Computed values

Formula	Symmetry	Case	Theory	Phonon contribution to the resistivity at 77 K from Ziman's formula with the r2SCAN functional and any spin-orbit coupling (SOC) correction [μΩ cm]
Co2PdTe4	Fd-3m	-	the Boltzmann equation for a metal (r²SCAN, scaled by Ziman's formula, with PBEsol's spin-orbit correction)	10.72
hexagonal Hf2ScB2N2	P63/mmc	spin-orbit: if heavy	the Boltzmann equation for a metal (r²SCAN, scaled by Ziman's formula, with PBEsol's spin-orbit correction)	2.56
Ta2WMo3	P-3m1	-	the Boltzmann equation for a metal (r²SCAN, scaled by Ziman's formula, with PBEsol's spin-orbit correction)	0.57
orthorhombic Sc3Sb2Te	Cmcm	spin-orbit: if heavy	the Boltzmann equation for a metal (r²SCAN, scaled by Ziman's formula, with PBEsol's spin-orbit correction)	2.71
WRu7	P-6m2	-	the Boltzmann equation for a metal (r²SCAN, scaled by Ziman's formula, with PBEsol's spin-orbit correction)	1.70
TaW	Pm-3m	spin-orbit: if heavy	the Boltzmann equation for a metal (r²SCAN, scaled by Ziman's formula, with PBEsol's spin-orbit correction)	1.08
cubic Cu6PtPd	Fm-3m	spin-orbit: if heavy	the Boltzmann equation for a metal (r²SCAN, scaled by Ziman's formula, with PBEsol's spin-orbit correction)	0.66
alpha-Ta5Si3	I4/mcm	spin-orbit: if heavy	the Boltzmann equation for a metal (r²SCAN, scaled by Ziman's formula, with PBEsol's spin-orbit correction)	4.73
tetragonal ZrSiTe	P4/nmm	spin-orbit: if heavy	the Boltzmann equation for a metal (r²SCAN, scaled by Ziman's formula, with PBEsol's spin-orbit correction)	2.74
TaMo3	P4/mmm	spin-orbit: if heavy	the Boltzmann equation for a metal (r²SCAN, scaled by Ziman's formula, with PBEsol's spin-orbit correction)	0.55
monoclinic Sc3PbTe6	C2/m	spin-orbit: if heavy	the Boltzmann equation for a metal (r²SCAN, scaled by Ziman's formula, with PBEsol's spin-orbit correction)	13.07
hexagonal CdHf2C	P63/mmc	spin-orbit: if heavy	the Boltzmann equation for a metal (r²SCAN, scaled by Ziman's formula, with PBEsol's spin-orbit correction)	3.20
cubic Hf3MgN4	Pm-3m	spin-orbit: if heavy	the Boltzmann equation for a metal (r²SCAN, scaled by Ziman's formula, with PBEsol's spin-orbit correction)	2.01
cubic OsO3	Pm-3m	spin-orbit: if heavy	the Boltzmann equation for a metal (r²SCAN, scaled by Ziman's formula, with PBEsol's spin-orbit correction)	0.43
tetragonal HfSiTe	P4/nmm	spin-orbit: if heavy	the Boltzmann equation for a metal (r²SCAN, scaled by Ziman's formula, with PBEsol's spin-orbit correction)	2.14
tetragonal Al2PtRu	P4/mmm	-	the Boltzmann equation for a metal (r²SCAN, scaled by Ziman's formula, with PBEsol's spin-orbit correction)	1.74
tetragonal BiLa2Te3	P-4m2	spin-orbit: if heavy	the Boltzmann equation for a metal (r²SCAN, scaled by Ziman's formula, with PBEsol's spin-orbit correction)	7.40
tetragonal Ga6ZrHf	I4mm	spin-orbit: if heavy	the Boltzmann equation for a metal (r²SCAN, scaled by Ziman's formula, with PBEsol's spin-orbit correction)	2.27
rhombohedral HfScN2	R-3m	spin-orbit: if heavy	the Boltzmann equation for a metal (r²SCAN, scaled by Ziman's formula, with PBEsol's spin-orbit correction)	0.76
tetragonal Au5Ta3Mg4	P4/mmm	spin-orbit: if heavy	the Boltzmann equation for a metal (r²SCAN, scaled by Ziman's formula, with PBEsol's spin-orbit correction)	4.88
tetragonal Th3BiTe2	P4/mmm	spin-orbit: if heavy	the Boltzmann equation for a metal (r²SCAN, scaled by Ziman's formula, with PBEsol's spin-orbit correction)	5.79
rhombohedral Sn4Pd2Ni	R-3m	-	the Boltzmann equation for a metal (r²SCAN, scaled by Ziman's formula, with PBEsol's spin-orbit correction)	1.97
Th3Ni4Ge4	Immm	-	the Boltzmann equation for a metal (r²SCAN, scaled by Ziman's formula, with PBEsol's spin-orbit correction)	15.87
Sc2HfTiN4	R-3m	spin-orbit: if heavy	the Boltzmann equation for a metal (r²SCAN, scaled by Ziman's formula, with PBEsol's spin-orbit correction)	1.12
trigonal Ta2N	P-3m1	spin-orbit: if heavy	the Boltzmann equation for a metal (r²SCAN, scaled by Ziman's formula, with PBEsol's spin-orbit correction)	2.87
SnTi2C MAX phase	-	spin-orbit: if heavy	the Boltzmann equation for a metal (r²SCAN, scaled by Ziman's formula, with PBEsol's spin-orbit correction)	1.43
Ir3Sn2Ge	P-62m	spin-orbit: if heavy	the Boltzmann equation for a metal (r²SCAN, scaled by Ziman's formula, with PBEsol's spin-orbit correction)	1.17
tetragonal WZr2N2	I4/mmm	spin-orbit: if heavy	the Boltzmann equation for a metal (r²SCAN, scaled by Ziman's formula, with PBEsol's spin-orbit correction)	1.95
monoclinic Os5Zr4Sc	C2/m	-	the Boltzmann equation for a metal (r²SCAN, scaled by Ziman's formula, with PBEsol's spin-orbit correction)	0.50
hexagonal TaMg2N2	P63/mmc	spin-orbit: if heavy	the Boltzmann equation for a metal (r²SCAN, scaled by Ziman's formula, with PBEsol's spin-orbit correction)	1.63
B20 SnRh	-	-	the Boltzmann equation for a metal (r²SCAN, scaled by Ziman's formula, with PBEsol's spin-orbit correction)	8.86